First-principles data

## Cd24Zn7CoO32 in Cm
HSE06 results
computed band gap: 0.00 eV

## HfAl2Ge(110) slab in I4/mmm
r2SCAN results
work function: 4.10 eV

## Ir7In(331) slab in Fm-3m
r2SCAN results
surface energy: 2.35 J/m²

## SrAg2In3 in P6/mmm
r2SCAN results
volume: 24.6 Å³ per atom

## Ti3Tc(015) slab in Immm
r2SCAN results
surface energy: 2.40 J/m²

## Ca3GeN3 in R-3
r2SCAN results
density: 3.45 g/cm³
energy above competing phases: -2 meV/atom
cohesive energy: 4.48 eV/atom

## Cs3Hg4(310) slab in C2/m
r2SCAN+rVV10 results
work function: 1.96 eV

## Sc3AsN in Cmcm
r2SCAN results
volume: 16.4 Å³ per atom

## Ba4Zr3O10 in I4/mmm
HSE06 results
energy of formation: -3.33 eV per atom

## Sr4Ca3HgCo4(PO4)8 in P1
r2SCAN+U results
net moment: 0.00 μB per atom

## Sr2OTe in P4/nmm
the study of doping limits (r2SCAN, against HSE06's band edges) results
n-type doping limit below the conduction-band bottom: -0.909 eV
p-type doping limit above the valence-band top: -0.04 eV

## ZrTiSe4 in P2/m, scheme: MBD-FI, parts: layers
HSE06+MBD-FI results
exfoliation energy in HSE06+MBD-FI: 19.0 meV/Å²